{"compound": "S on O's site near the interface of amorphous HfO2 on monolayer WS2", "system": "0.7 Å into the amorphous HfO2 from interface 1, at a site bonded to 2 Hf", "method": "TASK", "remark": "one site in one model; a metastable level in HSE06; the same calculation in HSE06 missed its lab check", "(+1/0) charge transition level above the VBM of monolayer WS2 [eV]": 0.39}
{"compound": "hydroxylated anatase TiO2(001), with 4.7 terminal OH per nm²", "system": "C atom (in C11H24HfN3; bonded to 3 H and N; one of 6 alike) of reacted HfCp(NMe2)3 (turned into C11H24HfN3 (with H from the slab, on O)), coverage 0.78 per nm²", "method": "PBEsol ΔSCF on r²SCAN+rVV10 geometries", "remark": "not checked against measurements; the real surface's full reconstruction is left out; other products may be lower", "C 1s core-level shift relative to C bonded to 3 H and one N in gas-phase CpHf(NMe2)3 [eV]": -0.16}
{"compound": "cubic Ir-Al compound IrAl", "space_group": "Pm-3m, no. 221", "system": "tungsten atoms randomly occupying iridium lattice sites, Ir-site fraction 12%, overall site fraction 6.1/100, no phonons, direction-averaged", "method": "r²SCAN + Kubo-Greenwood on PBEsol geometries", "remark": "spin-orbit coupling, which is left out, would probably raise it", "residual electrical resistivity [uOhm cm]": 79.7, "ρ_res/c (c = defect concentration) [μΩ cm per % of sites]": 13}
{"compound": "baddeleyite-type HfO2", "system": "complex formed by Mg replacing Hf and W replacing Hf (MgHf–WHf), charge 0, atom: O with 1 W at 1.82 Å, 1 Hf at 2.16 Å and 1 Mg at 2.38 Å, 1.8 Å from the defect", "method": "r²SCAN ΔSCF", "remark": "such values missed their lab check", "O 1s BE shift referenced to the same crystallographic site in the pristine host [eV]": 0.65, "ΔEB(O 1s) relative to the perfect-crystal O site average [eV]": 0.41, "initial-state term of ΔEB(O 1s) (defective minus perfect crystal, same site) [eV]": 1.09, "final-state term of the O 1s CLS (referenced to the equivalent site in the defect-free bulk) [eV]": -0.44}
{"compound": "α-cristobalite SiO2(101) surface with a coverage of 4.9 Cl/nm²", "system": "etch step (*O)SiCl3 + Cl2(g) → *OCl + SiCl4(g) (Cl2 breaking the last Si-O back bond; once the site has reacted with 2 HCl), in-plane cell area of 1.63 nm²", "method": "HSE06-D3(BJ)//r²SCAN+rVV10 with a ωB97M-V cluster correction", "remark": "r2SCAN+rVV10 missed its lab check on barriers; a lower path may exist", "activation energy Ea with respect to the adsorbed reactant state [eV]": 3.39, "ETS (relative to separated reactants) [eV]": 3.11, "ΔE‡_rev (adsorbed products → TS) [eV]": 1.96, "overall energy barrier (largest increase from any state to a subsequent one, including desorption) [eV]": 3.39}
{"compound": "C", "space_group": "Fd-3m", "system": "Mg on C's site next to a vacancy of C, net spin 2 μB at charge -2 and 1 μB at charge -3", "method": "DFT-r2SCAN", "remark": "an unsure charge correction", "offset ΔQ of the potential energy curve minima for charge states -2 and -3 [amu^½ Å]": 0.14, "maximum atomic displacement between charge states -2 and -3 [Å]": 0.01}
{"compound": "InAlP2", "space_group": "P-4m2", "system": "interstitial B", "method": "r²SCAN with HSE06 band edges", "remark": "a lower state may be missing", "no-phonon line energy for hole trapping by the defect in charge state 0 [eV]": 1.45, "relaxation energy for hole capture in charge state 0 [eV]": 0.33, "average phonon energy for hole capture in charge state 0 [meV]": 39, "lower limit of the Huang-Rhys parameter for hole capture at q = 0": 8.3, "classical nonradiative hole-trapping barrier (defect charge 0 before capture) [eV]": 0.97, "emission FWHM at 300 K for hole capture in charge state 0 [eV]": 0.33}
{"compound": "ScF3(100) at its fivefold site", "system": "ligand transfer F* + Zn(CH3)2 → CH3* + ZnF(CH3), which hands CH3 to a top Sc atom (originally bonded to 5 F), 1.62 nm² cell", "method": "r²SCAN+rVV10", "ΔZPE_ads (before reaction) [eV]": 0.03}
{"compound": "reaction Ni(acac)2(g) + 1/2 (CH3)3CNH2(g) → Ni(s) + 2 Hacac(g) + 3/4 C2H4(g) + 1/2 HCN(g)", "system": "Hacac: acetylacetone (enol), acac: acetylacetonate", "method": "r²SCAN+rVV10//rev-vdW-DF2", "remark": "this method missed its lab check, putting depositions too far uphill", "reaction energy without zero-point or thermal corrections [eV]": 1.92, "Gibbs free energy of reaction at 200 °C and 1 bar partial pressure of each gas [eV]": 0.26, "Gibbs free energy of reaction at 300 °C and 1 bar partial pressure of each gas [eV]": -0.04, "Gibbs free energy of reaction at 400 °C and 1 bar partial pressure of each gas [eV]": -0.34}
{"compound": "interstitial H near the interface of Al2SiO5 on GaN(0001)", "system": "2.5 Å into the amorphous Al2SiO5 from interface 1, the Ga face, (0001), of GaN against Al2SiO5, bonded to 1 O at charge +1, bonded to 1 Al + 1 Si at charge -1", "method": "DFT-HSE06", "remark": "one site in one model", "total spin moment in charge state +1 [μB]": 0.00, "nearest-neighbour distance of the H atom (H–O), q = +1 [Å]": 1.038, "intrinsic atomic orbital (IAO) partial charge of H in charge state +1 [e]": 0.37}
{"compound": "bare β-Si3N4(0001)", "system": "C atom (bonded to 3 H and Si; one of 2 alike) of intact adsorbed SiMe2(NMe2)2, coverage 0.67 per nm²", "method": "PBEsol ΔSCF on r²SCAN+rVV10 geometries", "remark": "not checked against measurements; the surface is metastable, as it has a lower form; at best metastable, as a reacted form is lower", "ΔEb(C 1s) vs. C bound to 3 H and one Si in gaseous (CH3)2Si[N(CH3)2]2 [eV]": 0.72}
{"compound": "cubic BAs", "space_group": "F-43m", "system": "Bi on B's site, in its lowest form at each charge", "method": "DD-r²SCAN", "remark": "not checked against measurements", "isotropic elastic dipole in charge state +1 with the Fermi level at the VBM (positive for lattice expansion) [eV]": 26.4}